DFT results

Ti2AlN (P63/mmc), F migration by the interstitial mechanism by DFT-r2SCAN (remark: not checked against measurements) → diffusion barrier in the (001) plane without zero-point correction 1.19 eV, migration energy E_m within the (001) plane including zero-point energy 1.18 eV
hexagonal tantalum mononitride (P-6m2, no. 187), interstitial iodine (I(i)) diffusion, host N pushed off its site and replaced by I in the relaxed initial state by r2SCAN+rVV10 on rescaled r2SCAN geometries (remark: not checked against measurements; the small cell strains the interstitial, raising its energy; the small cell strains the saddle, raising its energy; a lower path may have been missed) → diffusion barrier in the (001) plane without zero-point correction 5.91 eV, E_m in the (001) plane (incl. r2SCAN ZPE) 5.89 eV
hexagonal tantalum diboride (P6/mmm, no. 191), interstitial oxygen (O(i)) diffusion by RPBE on rescaled r2SCAN geometries (remark: not checked against measurements; the real crystal is probably full of vacancies, unlike this ideal one; a lower path may have been missed) → diffusion barrier in the (001) plane without zero-point correction 0.84 eV, E_m in the (001) plane (incl. r2SCAN ZPE) 0.79 eV
hexagonal zirconium boride (P6/mmm, no. 191), interstitial carbon (C(i)) diffusion, path involves B kick-out, forming C_B by PBEsol on rescaled r2SCAN geometries (remark: not checked against measurements) → diffusion barrier in the (001) plane without zero-point correction 1.19 eV, E_m in the (001) plane (incl. r2SCAN ZPE) 1.13 eV
Ti3SiC2 (P63/mmc), H migration by the interstitial mechanism by PBEsol on rescaled r2SCAN geometries (remark: not checked against measurements) → diffusion barrier in the (001) plane without zero-point correction 0.35 eV, E_m in the (001) plane (incl. r2SCAN ZPE) 0.35 eV
hexagonal Ti2AlC (P6_3/mmc, no. 194), interstitial argon (Ar(i)) diffusion, path involves Al kick-out, forming Ar_Al by PBEsol on rescaled r2SCAN geometries (remark: not checked against measurements; one hop wasn't confirmed by a DFT saddle, so a barrier may be higher; a lower path may have been missed) → diffusion barrier in the (001) plane without zero-point correction 0.68 eV, E_m in the (001) plane (incl. r2SCAN ZPE) 0.66 eV
tetragonal niobium trialuminide (I4/mmm, no. 139), interstitial sulfur (S(i)) diffusion by PBEsol on rescaled r2SCAN geometries (remark: not checked against measurements; reaching this path from the most stable site may cost more) → diffusion barrier in the (001) plane without zero-point correction 1.10 eV, E_m in the (001) plane (incl. r2SCAN ZPE) 1.08 eV